formula; case; functional; result
β-Si3N4; complex formed by P substituting for Si and H in an interstitial position, Cs-symmetric defect, net charge 0; PBEsol at r²SCAN's lattice; "bond length r(H–N) in the defect centre 1.019 Å; H···A distance (A = nearest acceptor faced by the defect H, here N) 2.219 Å"
wurtzite GaN; complex formed by Fe substituting for Ga and H in an interstitial position, Cs-symmetric defect, net charge 0; HSE06 at r²SCAN's lattice; bond length r(H–N) in the defect centre 1.018 Å